K3Sb2(NO3)2F7 (C2/m) / r²SCANh / theoretical band gap E_g 4.68 eV
Li5CrCl8 (Cmmm) / r²SCAN+U (remark: the magnetic order is undecided) / largest atomic magnetic moment 2.76 μ_B / magnetic polarization J 0.13 T / ferromagnetic stabilization energy relative to the lowest competing magnetic order 0.0 meV per magnetic atom